## amorphous 2:2:1 indium-gallium-zinc oxide, O atom (bonded to 3 In at 2.06 to 2.10 Å), non-defective cell, melt-quench realization 2
HSE06 on r2SCAN geometries results
remark: such values missed their lab check; a learned potential made the glass
quadrupole coupling C_Q of ¹⁷O: 5.64 MHz

## the second transition state in the aqueous cleavage of the Si-N bond of Si(NHSiH3)3-NH2 (a cluster model of silicon nitride) by HCl, 3 further explicit waters, etchant at 1 mol/L, its parts already together, associative path; at this point: Si-N breaks
ωB97M-V/SMD//B3LYP-D4 results
Si-N Wiberg bond order (bond to the leaving group): 0.12
intrinsic atomic orbital charge on the central Si: 1.61 e
intrinsic atomic orbital charge on the leaving N: -0.84 e

## methylated amorphous SiO2 (a model of SiOCH), with 2.8 Si-CH3 and 1.4 OH per nm², reaction O-H* + GeCl4 → O-GeCl3* + HCl, 1.45 nm² cell
r2SCAN+rVV10 results
remark: this method missed its lab check on barriers; one patch of a glass that a learned potential made; the slab may have a lower form
activation barrier (from the adsorbed state): 1.07 eV
transition-state energy (relative to the separated reactants): 0.59 eV

## Mo (Im-3m, No. 229), freestanding NW (wire axis ∥ [111], D = 0.86 nm), 10 atoms/cell
r2SCAN meta-GGA results
remark: not checked against measurements; magnetic here, unlike the bulk, perhaps spuriously
excess energy over the bulk crystal (0 K): 1.509 eV/atom
excess energy per nominal surface area (0 K): 3.29 J/m²

## a-InGaZnO4 (cooling rate 270 K/ps), O atom (bonded to 1 Ga and 2 Zn; to 1 Ga and 3 Zn without the defect; 2.23 Å from the defect) at interstitial H (charge +1; as a hydroxyl; nearest metals Ga at 2.4 Å, Zn at 2.5 Å, Zn at 2.6 Å, In at 2.9 Å and Zn at 2.9 Å)
r2SCAN meta-GGA results
remark: such values missed their lab check; a learned potential made the glass; includes a lasting rearrangement of the glass
quadrupole coupling C_Q of ¹⁷O: 4.25 MHz
field-gradient asymmetry η: 0.68

## CoSi2, [11-2]-oriented open step edge on the (111) face, fluorite structure, unreconstructed, terrace ending in a whole Si-Co-Si layer, one layer high, from the vicinal (375) surface with terraces 9.4 Å wide, second lowest-energy edge termination in PBEsol at midway chemical potentials, whose least coordinated atom is Si with 5 neighbours, stoichiometric, for the Si atom with 5 neighbours within 2.76 Å
DFT (PBEsol) results
outward displacement from the bulk site (normal to the vicinal surface): -0.09 Å
mean change in its bond lengths from the bulk: -2.1 %

## loss of one H atom from adsorbed CH2CHCO to the Rh(111) surface, leaving CH2CCO* and H*
rev-vdW-DF2 results
remark: this method missed its lab check
activation barrier from the adsorbed reactant: 0.84 eV

## interstitial H in amorphous In-Ga-Zn oxide (In:Ga:Zn = 10:1:1), charge -1, with H bonded to In at 1.92 Å, In at 1.98 Å, and 2.46 Å from the nearest O
r2SCAN meta-GGA results
remark: a learned potential made the glass; this method's wavenumbers just missed their lab check
highest harmonic wavenumber of H: 1228 cm-1
Bader charge of H: -0.42 e

## a stack of MoSe2, MoSe2 and WSe2 (bottom to top) in AbA BaB CbC stacking, sites lettered from the bottom, anions in capitals, strained to a common lattice
r2SCAN+rVV10 results
remark: not checked against measurements
valence band maximum relative to the vacuum above (at Γ): -5.183 eV
share of the valence band maximum on layer 1 from the bottom: 16 %
share of the valence band maximum on layer 2 from the bottom: 56 %
share of the valence band maximum on layer 3 from the bottom: 28 %
conduction band minimum relative to the vacuum above (at 0.56 of the way from Γ to K): -3.967 eV
share of the conduction band minimum on layer 1 from the bottom: 40 %

## fluorine substituting for oxygen in amorphous indium zinc oxide with In:Zn = 1:3, site: O, original neighbors: Zn 1.95 Å, Zn 2.00 Å, Zn 2.03 Å, In 2.05 Å, Fermi level: CBM, reference states: ½F2 and ½O2
DD-PBE0 results
remark: a learned potential made the glass; not checked against measurements; one site in one model; includes a lasting rearrangement of the glass
formation energy (charge -1): 1.74 eV

## gas-phase reaction Ge2H6 → GeH2 + GeH4
PBE0-D3(BJ) results
remark: not checked against measurements
reaction enthalpy at 298 K: 189.2 kJ/mol
reaction entropy at 298 K and 1 bar: 139 J/(mol K)

## parkerite-type Ni3Bi2Se2, crystal structure from r²SCAN, lattice constants ordered c < b < a
HSE06 hybrid DFT results
product ρλ of resistivity and mean free path (constant mean free path, from the conductivity's mean over directions): 22.3 ×10⁻¹⁶ Ω m²

## Ge dangling bond (backed by two Si and one Ge) with added F near the interface of SiO2 on relaxed Si0.25Ge0.75(001), 1.4 Å deep in Si0.25Ge0.75, measured from interface 1
r2SCAN meta-GGA results
remark: one site in one model; shallow levels aren't counted; a lower structure may be missing
stable charge across the gap of Si0.25Ge0.75: 0.00 e

## β-Si3N4, La atom occupying a Si lattice site, net charge -1, off-centre La in the optimised geometry, akin to an interstitial with an adjacent vacancy
r2SCAN + T-matrix results
remark: not checked against measurements; the defect's scattering is probably a little low; a weak resonance can come from the cell's size; this method makes the pure crystal's conductivity far too high
resonant phonon-scattering frequency: 2.3 THz

## a shorted capacitor of polar (Pca21) ZrO2 (001) between Ir(111) electrodes, 8 cation planes thick, fcc Ir strained to fit the film, abrupt single-domain model, polarization counted from cubic fluorite, planes counted from the interface that the polarization points away from
r2SCAN+rVV10 results
remark: not checked against measurements; the electrode is strained by up to 6.2%
density of states at the Fermi level in cation plane 1: 0.045 per eV per cation
density of states at the Fermi level in cation plane 2: 0.0021 per eV per cation
density of states at the Fermi level in cation plane 3: 0.00016 per eV per cation
density of states at the Fermi level in cation plane 4: 1.1e-05 per eV per cation
density of states at the Fermi level in cation plane 5: 2.6e-05 per eV per cation
density of states at the Fermi level in cation plane 6: 0.00035 per eV per cation

## isolated Fe atom on unsupported graphene with a divacancy whose rim has 4 C sites occupied by N
HSE06+rVV10 on r2SCAN+rVV10 geometries results
remark: the same calculation in r2SCAN+rVV10 missed its lab check
binding energy (at its deepest site, against the free atom, positive if bound): 6.81 eV
energy relative to an adatom on the pristine sheet (at its deepest site): -6.67 eV